{"formula": "F at the asymmetric 52.2° grain boundary (3 -4 0)/(2 -11 10) (Σ75) in bcc W", "case": "lowest arrangement found, 2.66 solute atoms per nm²", "xc": "r2SCAN", "remark": "not checked against measurements; the solute changed the boundary's structure", "mean E_seg per solute from the lowest-energy site in bulk W, negative if bound [eV]": -4.40}